{"formula": "polar Pca2_1 Hf0.5Zr0.5O2(001) slab between the Ti faces of two TiN(111) electrodes shorted together", "case": "8 cation planes thick, ordered alloy, rock-salt TiN strained to fit the film, abrupt single-domain model, polarization counted from cubic fluorite, with Hf in place of all the outermost cations at its top interface, polarized away from the top interface, at the interface that the polarization points away from", "xc": "r2SCAN+rVV10", "remark": "not checked against measurements; the film became distorted at an interface", "distance from the film's outermost cations to the electrode's first plane [Å]": 2.76, "buckling of the electrode's first plane [Å]": 0.18, "Bader charge of the nearer half of the electrode [e/nm²]": 6.17, "mean Bader charge of the film's outermost O [e]": -1.41, "greatest height of the film's O beyond its outermost cations [Å]": 1.64}